Computed values

crystal  space group  system  functional  adsorption energy of F by RPBE [eV]
spinel Co3S4(100) slab  -  slab: large  RPBE  0.748
ScHf2N3(10-12) slab  P-3m1  slab: large  RPBE  -2.44
MoFeB(210) slab  Pnma  slab: large  RPBE  -0.914
rock-salt LaTe(100) slab  -  slab: large  RPBE  -2.05
La2Ni3IrSn4(112) slab  P4mm  slab: large  RPBE  -1.517